Simulation summary

LAK on r2SCAN geometries predicts that an O atom (bonded to 2 In, 1 Ga and 1 Zn at 1.87 to 2.41 Å) in InGaZnO$_{4}$ (amorphous, low density, 5.53 g/cm³) (undefected host, quenched structure no. 4) (remark: such values missed their lab check; a learned potential made the glass) has a quadrupole coupling C_Q of ¹⁷O of -2.33 MHz. HSE06-D3(BJ)//r2SCAN+rVV10 predicts that the reaction Ru(chd)(CO)2* + H2 → Ru(chd)(CO)2(H2) (which leaves the surface) on methylated amorphous SiO2 (a model of SiOCH), with 2.8 Si-CH3 and 1.4 OH per nm², carrying the product of Ru(chd)(CO)3 → Ru(chd)(CO)2* + CO (1.45 nm² supercell) (remark: not checked against measurements; one patch of a glass that a learned potential made; the slab may have a lower form) has an activation barrier (from the adsorbed state) of 0.35 eV, a transition-state energy (relative to the separated reactants) of 0.24 eV, a reaction energy (from the separated reactants to the adsorbed products) of -0.46 eV, a reaction energy (from the separated reactants to the separated products) of 0.16 eV and a desorption energy of the gaseous product of 0.62 eV.